At the PBEsol on r2SCAN+rVV10 geometries level, a free-standing (10-10) film of 6 cation layers cut from wurtzite (P63mc) AlN (3×2 cell, bare, doped with 1 Lu for Al per 92 Å² cell, dopants in the outermost cation layer) (remark: the same calculation in r2SCAN+rVV10 missed its lab check) shows a segregation energy from the film's middle (negative if favorable) of -1.548 eV per Lu.